{"compound": "amorphous HfO2 with 6.7 OH per nm²", "system": "reaction O-H* + Hf(NMe2)4 → O-Hf(NMe2)3* + HNMe2 (Hf(NMe2)4 = tetrakis(dimethylamido)hafnium) at a full inhibitor layer of butylamine (bound by BuNH2 + OH* → C4H10N* + H2O; 4.2 per nm²), 1.19 nm² cell, gas at 10 Pa", "method": "transition-state theory on HSE06-D3(BJ)//r2SCAN+rVV10", "remark": "not checked against measurements; a surface atom is drawn up, over an unknown barrier; an unconfirmed saddle; one patch of a glass that a learned potential made; with estimated vibrations", "log10 of the net rate per site in s⁻¹, ignoring competing reactions (150 °C)": -28.4, "log10 of the net rate per site in s⁻¹, ignoring competing reactions (250 °C)": -24.0, "log10 of the net rate per site in s⁻¹, ignoring competing reactions (350 °C)": -21.0}
{"compound": "Ru(CH3CH(CH2)CH3)F4* → RuF4* + CH3CH(CH2)CH3* on the Al-terminated RuAl(100) surface", "method": "RPBE//rev-vdW-DF2", "remark": "only an estimate, as no saddle converged", "activation barrier from the adsorbed reactant [eV]": 1.76}
{"compound": "amorphous Al2O3 layer contacted on both sides by Mo(110)", "system": "O atom (bonded to 4 Al at 1.82 to 2.08 Å; 3.1 Å into the amorphous Al2O3 from the electrode's outer plane) in a stack", "method": "r2SCAN ΔSCF", "remark": "atoms' shifts narrowly missed their lab check; one small model of the interface; the stack has a lower, rebuilt form; the oxide's binding energies are probably too high", "core-level O 1s binding energy (from the Fermi level, calibrated to one measured line) [eV]": 531.45}
{"compound": "amorphous Si3N4 with surface densities of 4.3 NH2 and 4.3 NH per nm²", "system": "reaction N-H* + HfCpCl3 → N-Hf(C5H5)Cl2* + HCl (HfCpCl3 = trichloro(cyclopentadienyl)hafnium) at a full inhibitor layer of acetylacetone (enol) (bound by Hacac + NH2* → C5H7O2* + NH3; 3.4 per nm²), less one molecule per cell,, 1.16 nm² periodic slab model", "method": "HSE06-D3(BJ)//r2SCAN+rVV10", "remark": "not checked against measurements; from a constrained structure, not a true saddle; its edge-sharing tetrahedra may be unusually reactive; one patch of a glass that a learned potential made; the slab has a lower form", "transition-state energy (relative to the separated reactants) [eV]": 1.19, "activation barrier (from the adsorbed state) [eV]": 2.17, "shift of the transition-state energy by the inhibitor (inhibited less uninhibited surface, each at its best site) [eV]": 2.07}